Simulation summary

crystal; space group; method; B0 [GPa]
Co2PdSb2; Immm, No. 71; r²SCAN; 86
Fr2SrCdAt6; I4/m, No. 87; r2SCAN+rVV10; 18